formula; symmetry; case; functional; remark; result
RhAl thermal ALD on Al/Rh-terminated RhAl(110) using RhH(PF₃)₄ followed by Al(CH₃CH(CH₂)CH₃)3; -; doses: 10 Pa for 2 s then 100 Pa for 10 s, with 5 s purges; a mean-field microkinetic model on RPBE//rev-vdW-DF2 (worse than guessing on published processes); "this model missed its lab check; growth from the precursor alone may be false; saturation is unsure, as dense layers rebuild the surface; no growth of RhAl; that may be false, as this functional puts deposition too far uphill"; "net Al growth per cycle (400 °C) 0.00 atoms/nm²; net Rh growth per cycle (400 °C) 0.00 atoms/nm²"
gaseous WS; -; name: tungsten monosulfide; ωB97M-V//ωB97X-D3(BJ); a ground state's spin is unsure; "W 5d share of the extra electron's orbital in the relaxed anion 58 %; S 3p share of the extra electron's orbital in the relaxed anion 30 %; share of the extra electron's orbital in the relaxed anion that lies outside the free atoms' occupied shells 12 %; root-mean-square radius of the extra electron's orbital in the relaxed anion 1.9 Å"
gas-phase reaction CoCp2 + HF → CoCpF + CpH; -; -; r²SCAN-D4//PBE0-D3(BJ); "not checked against measurements; the saddle lies below the separated products; a ground state's spin is unsure; the products need a change of spin; the barrier from the reactants' complex may be much higher"; activation enthalpy at 298 K (one step, from separated reactants) 69.7 kJ/mol
adsorbed PtO(acac) on the platinum (111) surface; -; acac: acetylacetonate; RPBE//rev-vdW-DF2; the same calculation in rev-vdW-DF2 missed its lab check; formation energy (against Pt(s), CH4(g), H2O(g) and H2(g)) 9.11 eV
non-crystalline In–Ga–Zn oxide with [In]:[Ga]:[Zn] = 5:1:6; -; "O atom (bonded to 3 In; to 4 In without the defect; 3.26 Å from the defect) at an O vacancy (charge 0; the missing O was bonded to 3 In; nearest metals In at 1.3 Å, In at 2.2 Å, In at 3.0 Å, Zn at 3.3 Å and In at 3.3 Å)"; r2SCAN; "not checked against measurements; a learned potential made the glass; includes a lasting rearrangement of the glass; with the core hole its sign may differ"; "initial-state O 1s binding-energy shift (relative to its element's mean in the defect-free film) 0.17 eV; initial-state O 1s binding-energy shift (relative to the same atom without the defect) 0.16 eV"
amorphous In-Zn oxide (In:Zn = 5:1); -; "In atom (neighbours O at 2.01, 2.07, 2.08 and 2.13 Å; nearest metal In at 3.19 Å; 2.87 Å from the defect) at an O vacancy (charge +1; the missing O was bonded to 3 In and 1 Zn; nearest metals In at 1.7 Å, Zn at 2.4 Å, In at 2.7 Å, In at 2.9 Å and In at 2.9 Å)"; LAK on r²SCAN geometries; "a learned potential made the glass; it may ionize in a larger cell; this form is never the stable one in HSE06"; "net s spin on the atom (in its PAW sphere) 0.005 electrons; net p spin on the atom (in its PAW sphere) -0.002 electrons; net d spin on the atom (in its PAW sphere) 0.000 electrons"
the gas-phase ion-pair formation e⁻ + Ga(dmae) → Ga⁺ + dmae⁻ + e⁻; -; dmae: 2-dimethylaminoethoxo; B2GP-PLYP-D3(BJ)//ωB97X-D3(BJ); not checked against measurements; thermochemical threshold energy at 0 K 8.75 eV
Y₃In₅; Cmcm; r2SCAN structure, axes b < a < c; r²SCAN + Boltzmann transport with a constant mean free path; "this method missed its lab check; the mean Hall coefficient's sign depends on the scattering that is assumed; the bands' parts of the mean Hall coefficient nearly cancel, so unequal scattering could change even its sign"; "ordinary weak-field Hall coefficient at 295 K (negative if electron-like) (field along a) 1.48 ×10⁻¹⁰ m³/C; ordinary weak-field Hall coefficient at 295 K (negative if electron-like) (field along b) -1.11 ×10⁻¹⁰ m³/C; ordinary weak-field Hall coefficient at 295 K (negative if electron-like) (field along c) 0.490 ×10⁻¹⁰ m³/C; ordinary weak-field Hall coefficient at 295 K (negative if electron-like) (averaged over directions) 0.288 ×10⁻¹⁰ m³/C"
amorphous Al2SiO5; -; one Ar atom; PBE0-D3(BJ) on r²SCAN+rVV10 geometries; "not checked against measurements; a learned potential made the glass"; barrier to permeation (highest point of the easiest path through the glass, relative to the free gas, median over 5 cells) 2.89 eV
Co impurity at the Sigma 11 (332) symmetric tilt boundary about [11̄0] in fcc Cu; -; substituting for Cu 2.7 Å from the boundary plane, one solute atom per 1.20 nm²; r2SCAN; this method missed its lab check; segregation energy from a substitutional site in bulk Cu (negative if bound) 0.01 eV
gas-phase reaction TiCp(OEt)3 → TiCp(OEt)2 + OEt; -; -; PBE0-D3(BJ); not checked against measurements; "bond dissociation enthalpy at 298 K 330.9 kJ/mol; reaction entropy at 298 K and 1 bar 210 J/(mol K)"
V_O defect in the interface region of a-HfO₂ on a-In₃GaZn₂O₈; -; 2.8 Å into the amorphous In3GaZn2O8 from interface 2, total charge +2, reaction: H in the O vacancy + H on a nearby anion → the vacancy + H2; HSE06; "one path at one site in one model; not checked against measurements"; reverse barrier 0.09 eV
the second intermediate in the aqueous cleavage of the Si-C bond of Si(OSiH3)3-CH3 (a cluster model of a low-k organosilicate) by NH2O⁻; -; "3 further explicit waters, etchant at 1 mol/L, associative path; at this point: adduct"; B3LYP-D4/C-PCM; -; Si-C distance (bond to the leaving group) 1.926 Å
Pb2ZrTiO6; R3m; Mo on Zr's site; HSE06; "less sure for a partly filled d or f shell; the host's gap is unsure"; "transition level above valence band (+2/+1) 2.28 eV; transition level below conduction band (+2/+1) 1.65 eV"
model of the native oxide film on cobalt, wurtzite CoO(0001) with bridging OH at a surface density of 5.7 nm⁻²; -; "HfCl4 adsorbed on a full inhibitor layer of butanethiol (bound by BuSH + OH* → C4H9S* + H2O; 5.7 per nm²), less one molecule per cell,, 1.40 nm² cell"; transition-state theory on r²SCAN+rVV10; "not checked against measurements; with estimated vibrations"; "Arrhenius activation energy of molecular desorption (250 °C) 0.94 eV; log10 of the prefactor of molecular desorption in s⁻¹ (250 °C) 16.8; log10 of the rate constant of molecular desorption in s⁻¹ (150 °C) 5.6; log10 of the rate constant of molecular desorption in s⁻¹ (250 °C) 7.7; log10 of the rate constant of molecular desorption in s⁻¹ (350 °C) 9.2"
isolated Tc⁰–W⁰ atom pair; -; lowest electronic state found, head-on collision, by centre-of-mass energy; scalar-relativistic ωB97M-V; "not checked against measurements; lacks spin-orbit coupling, which matters here"; "distance of closest approach (at 1 eV) 1.668 Å; distance of closest approach (at 3 eV) 1.617 Å; distance of closest approach (at 10 eV) 1.505 Å; distance of closest approach (at 30 eV) 1.354 Å; distance of closest approach (at 100 eV) 1.145 Å"